{"formula": "trigonal AuCdSn2", "sg": "P-3m1", "case": "Pb_Cd center, 1 of 9 replaced", "xc": "MACE-MPA-0 (machine-learned potential)", "energy of substitution [eV]": 0.4}
{"formula": "rhombohedral PbSe2Sn", "sg": "R-3m", "case": "Bi_Pb center, 1 of 7 replaced", "xc": "DFT (PBE)", "remark": "doubtful", "energy of substitution [eV]": 0.9}
{"formula": "hexagonal CN2TiW2", "sg": "P-6m2", "case": "Bi_W center, 1 of 8 replaced", "xc": "rev-vdW-DF2", "remark": "doubtful: it includes the strain energy of another functional's geometry", "energy of substitution [eV]": 7.9}
{"formula": "ZnSiN2", "sg": "R3m", "case": "Al substituting for Si, 1 in 7", "xc": "DFT (PBEsol)", "energy of substitution [eV]": -0.6}
{"formula": "β-AgI", "case": "Br_I center, 1 of 18 replaced", "xc": "PET-OMat-S+D3(BJ) (machine-learned potential)", "energy of substitution [eV]": -0.1}
{"formula": "trigonal MoS2Se2Ta", "sg": "P3m1", "case": "N_S center (next to 3 Ta), 1 of 8 replaced", "xc": "optB88-vdW", "energy of substitution [eV]": 0.9}
{"formula": "GeSi7", "sg": "Pmm2", "case": "Sn substituting for Ge, 1 in 4", "xc": "DFT (PBE)", "remark": "doubtful: it includes the strain energy of another functional's geometry", "energy of substitution [eV]": 0.5}
{"formula": "orthorhombic Cu3Se2", "sg": "Cmm2", "case": "Br_Se center (8-fold site), 1 of 12 replaced", "xc": "DFT-LDA", "remark": "doubtful: it includes the strain energy of another functional's geometry", "energy of substitution [eV]": -0.1}
{"formula": "tetragonal AgCuIn4", "sg": "I422", "case": "Cd_Ag center, 1 of 4 replaced", "xc": "rSCAN", "remark": "doubtful: it includes the strain energy of another functional's geometry", "energy of substitution [eV]": 0.4}
{"formula": "tetragonal Sb2Ti", "sg": "I4/mcm", "case": "Sn_Sb center, 1 of 16 replaced", "xc": "LAK", "remark": "doubtful: it includes the strain energy of another functional's geometry", "energy of substitution [eV]": 0.3}
{"formula": "hexagonal AlGa2P3", "sg": "P6_3mc", "case": "Se_P center (next to 3 Al and 1 Ga), 1 of 18 replaced", "xc": "PET-OMat-S+D3(BJ) (machine-learned potential)", "energy of substitution [eV]": 0.1}
{"formula": "trigonal GaIn2P3", "sg": "P3m1", "case": "Cd_In center (site 2 of 2), 1 of 8 replaced", "xc": "DFT-LDA", "energy of substitution [eV]": 1.0}
{"formula": "GaAlBAs3", "sg": "P3m1", "case": "Zn substituting for Ga, 1 in 9", "xc": "r2SCAN meta-GGA", "energy of substitution [eV]": 0.7}
{"formula": "monoclinic In2N5Sc3", "sg": "C2/m", "case": "Pb_In center, 1 of 6 replaced", "xc": "MACE-MPA-0 (machine-learned potential)", "energy of substitution [eV]": 2.0}
{"formula": "rhombohedral KO2Sc", "sg": "R-3m", "case": "Eu_K center, 1 of 7 replaced", "xc": "MACE-MPA-0 (machine-learned potential)", "energy of substitution [eV]": -0.5}
{"formula": "pyrite-type PtSb2", "case": "Co_Pt center, 1 of 8 replaced", "xc": "PET-OMat-S (machine-learned potential)", "energy of substitution [eV]": 1.1}
{"formula": "hexagonal NbSe2TaTe2", "sg": "P-6m2", "case": "Sb_Se center, 1 of 8 replaced", "xc": "DFT (PBE)", "remark": "doubtful: it includes the strain energy of another functional's geometry", "energy of substitution [eV]": 1.7}
{"formula": "rhombohedral CN3Zr6", "sg": "R3", "case": "O_N center (site 1 of 3), 1 of 9 replaced", "xc": "DFT (PBE)", "energy of substitution [eV]": -1.9}
{"formula": "trigonal MoSTe", "sg": "P-3m1", "case": "N_S center, -0.8% biaxial strain in the (0001) plane (indexed on the ordered cell), 1 in 8", "xc": "DFT-LDA", "remark": "doubtful: it includes the strain energy of another functional's geometry", "energy of substitution [eV]": 1.4}
{"formula": "trigonal Nb2Se5Te3W2", "sg": "P3m1", "case": "I_Te center (site 1 of 3), 1 of 9 replaced", "xc": "PBE+D3(BJ)", "energy of substitution [eV]": 0.5}
{"formula": "orthorhombic Ge2N4Sn", "sg": "Imma", "case": "C_N center (next to 3 Ge and 1 Sn), 1 of 16 replaced", "xc": "SevenNet-l3i5 (machine-learned potential)", "energy of substitution [eV]": 1.8}
{"formula": "monoclinic Ge3N8Si3", "sg": "C2", "case": "S_N center (site 2 of 4), 1 of 16 replaced", "xc": "DFT (PBE)", "remark": "doubtful: it includes the strain energy of another functional's geometry", "energy of substitution [eV]": 3.3}
{"formula": "cooperite (PtS)", "case": "N_S center, doped at 1 in 16, biaxially strained by -1% in the (001) plane", "xc": "DFT (PBE)", "remark": "doubtful: it includes the strain energy of another functional's geometry", "energy of substitution [eV]": 2.7}
{"formula": "α-Fe", "case": "Mo_Fe center, 1 of 32 replaced", "xc": "LAK", "remark": "doubtful: it includes the strain energy of another functional's geometry", "energy of substitution [eV]": 0.8}
{"formula": "rhombohedral CSi", "sg": "R-3m", "case": "As_Si center, 1 of 14 replaced", "xc": "DFT-LDA", "energy of substitution [eV]": 1.8}
{"formula": "LiZnSb", "sg": "Pmmn", "case": "Sr substituting for Li, under +0.5% of biaxial strain in the (100) plane, 1 in 8", "xc": "DFT (PBE)", "energy of substitution [eV]": -0.4}
{"formula": "hexagonal MoN2W", "sg": "P6_3/mmc", "case": "Zr_W center, 1 of 8 replaced", "xc": "PET-OMat-S (machine-learned potential)", "energy of substitution [eV]": -2.6}
{"formula": "monoclinic AlGa2In2Sb5", "sg": "C2", "case": "Cd_Ga center (site 2 of 2), 1 of 6 replaced", "xc": "r2SCAN meta-GGA", "energy of substitution [eV]": 0.5}
{"formula": "GeSi11", "sg": "P3m1", "case": "As substituting for Si (site 3 of 11), 1 in 33", "xc": "DFT (PBE)", "remark": "doubtful: it includes the strain energy of another functional's geometry", "energy of substitution [eV]": 0.5}
{"formula": "Al4SSeTe2", "case": "I_S center in a sheet, 1 of 4 replaced", "xc": "rSCAN", "remark": "doubtful: it includes the strain energy of another functional's geometry", "energy of substitution [eV]": 1.9}
{"formula": "monoclinic LuO4Ta", "sg": "P2/c", "case": "Zr_Ta center, 1 of 4 replaced", "xc": "MACE-MPA-0+D3(BJ) (machine-learned potential)", "remark": "doubtful: this method may have relaxed the cell to another structure than the given one", "energy of substitution [eV]": 0.7}
{"formula": "rhombohedral AlGaNP", "sg": "R3m", "case": "Zn_Ga center, 1 of 7 replaced", "xc": "PBE+D3(BJ)", "remark": "doubtful: it includes the strain energy of another functional's geometry", "energy of substitution [eV]": 0.4}